Computed values

Ge(111) with a monolayer of H (one on each outermost Ge atom), etch step (*Ge)SiBr3 + HF(g) → *GeH + SiBr3F(g) (HF breaking the last Si-Ge back bond), 1.25 nm² surface cell; r²SCAN+rVV10; length of the newly formed Ge–H bond in the product 1.54 angstrom